Simulation summary

Task: estimate the r2SCAN result for ThCoGe3 (#107).
Answer: density 9.30 g/cm³, energy above competing phases 13 meV/atom, cohesive energy 4.96 eV/atom and states at Fermi level 0.30 per eV per atom

Q: What does PBE give for LaRhS (#198)?
A: The density is 7.22 g/cm³, the energy above competing phases is 188 meV/atom and the cohesive energy is 5.60 eV/atom.

Task: estimate the r2SCAN result for TiNiP (#62).
Answer: density 6.19 g/cm³, energy above competing phases -111 meV/atom, cohesive energy 5.37 eV/atom and states at Fermi level 0.62 per eV per atom

Task: estimate the r2SCAN+rVV10 result for Ca3Sn4S7 (#44).
Answer: density 4.11 g/cm³ and cohesive energy 4.33 eV/atom

Q: What does PBE give for CaAu (Pm-3m)?
A: The density is 8.15 g/cm³, the energy above competing phases is 30 meV/atom, the cohesive energy is 3.26 eV/atom and the states at Fermi level is 0.73 per eV per atom.

Q: What does r2SCAN give for LiPtSn2 (#225)?
A: The density is 9.65 g/cm³, the energy above competing phases is 219 meV/atom, the cohesive energy is 3.77 eV/atom and the states at Fermi level is 0.43 per eV per atom.

Q: What does r2SCAN+rVV10 give for Pa3In (#139)?
A: The density is 13.86 g/cm³, the cohesive energy is 5.83 eV/atom and the states at Fermi level is 1.83 per eV per atom.

Task: estimate the r2SCAN result for RbZnP3O9 (#155).
Answer: density 2.88 g/cm³, energy above competing phases 8 meV/atom and cohesive energy 5.02 eV/atom

Q: What does r2SCAN give for YCu2PbP2 (P-3m1)?
A: The density is 7.12 g/cm³, the cohesive energy is 4.25 eV/atom and the states at Fermi level is 0.272 per eV per atom.

Q: What does PBE give for BaIrSi3 (#107)?
A: The density is 7.04 g/cm³, the energy above competing phases is 18 meV/atom, the cohesive energy is 5.12 eV/atom and the states at Fermi level is 0.36 per eV per atom.

Task: estimate the r2SCAN result for Ca3Cu7Al2 (#166).
Answer: density 5.19 g/cm³, energy above competing phases 37 meV/atom, cohesive energy 3.58 eV/atom and states at Fermi level 0.38 per eV per atom

Q: What does r2SCAN give for MgSc2O4 (#227)?
A: The density is 3.54 g/cm³, the energy above competing phases is 45 meV/atom and the cohesive energy is 6.58 eV/atom.

Q: What does r2SCAN give for KCu3S2 (P-3m1)?
A: The density is 3.49 g/cm³ and the cohesive energy is 3.67 eV/atom.
In the lab, KCu3S2 (CsAg3S2 type, C2/m) shows a density of 4.46 g/cm³ (X-ray density, X-ray diffraction).

Task: estimate the r2SCAN result for ThGe(PO4)2 (#2) (without spin polarization).
Answer: density 5.21 g/cm³ and cohesive energy 5.94 eV/atom

Q: What does PBE give for NaCl-type PaC?
A: The density is 12.31 g/cm³, the energy above competing phases is -40 meV/atom, the cohesive energy is 7.87 eV/atom and the states at Fermi level is 0.87 per eV per atom.

Task: estimate the r2SCAN+rVV10 result for CsPt4Ga4 (#87).
Answer: density 10.82 g/cm³, cohesive energy 4.68 eV/atom and states at Fermi level 0.366 per eV per atom

Q: What does r2SCAN give for C40 CrSi2 (#180)?
A: The density is 5.17 g/cm³, the energy above competing phases is 21 meV/atom and the cohesive energy is 4.52 eV/atom.
When it is measured, the density is 5 g/cm³ (hexagonal, theoretical density).

Task: estimate the r2SCAN+rVV10 result for LiAlSnSe4 (#82).
Answer: density 4.27 g/cm³ and cohesive energy 3.68 eV/atom

Q: What does PBEsol give for Ca2SmNi2 (#12)?
A: The density is 4.75 g/cm³ and the states at Fermi level is 0.63 per eV per atom.

Task: estimate the r2SCAN result for Zn4S3 (#215).
Answer: density 4.47 g/cm³, energy above competing phases 277 meV/atom and cohesive energy 2.67 eV/atom

Q: What does r2SCAN+rVV10 give for ThAlCN (#63)?
A: The density is 8.61 g/cm³, the cohesive energy is 6.71 eV/atom and the states at Fermi level is 0.074 per eV per atom.

Task: estimate the r2SCAN result for Ba2CaBiO6 (R-3).
Answer: density 6.36 g/cm³, cohesive energy 4.80 eV/atom and states at Fermi level 0.595 per eV per atom

Q: What does rev-vdW-DF2 give for Zn2P2S6 (#12)?
A: The density is 3.22 g/cm³ and the energy above competing phases is 5 meV/atom.
As measured, it has a density of 3.18 g/cm³ (monoclinic).

Q: What does r2SCAN give for Ca2(PO4)Br (#57)?
A: The density is 3.58 g/cm³, the energy above competing phases is -6 meV/atom and the cohesive energy is 5.53 eV/atom.